CuAl2O4 in Fd-3m | HSE06+D3 | computed least direct gap 2.86 eV
LuNiC2 in No. 38 | MS2 | volume 11.4 Å³ per atom
wurtzite CdS in No. 186 | HSE06+D3 | highest phonon at Γ with LO-TO splitting 312 cm⁻¹ [observed: zone-centre LO phonon 304 cm⁻¹ (wurtzite, A1)]
wolframite-type MgWO4 | r²SCANh (remark: the highest of several in any direction) | LO phonon at Γ 942 cm⁻¹